Computed values

LDA run on PdGaO2 (space group P63/mmc) finished: density of states N(E) averaged over approximately E_F ± 0.2 eV = 0.131 states/eV per atom
OFR2 run on ordered Sr0.5Ca1.5Li (space group P4mm) finished: average volume per atom = 36.4 A^3/atom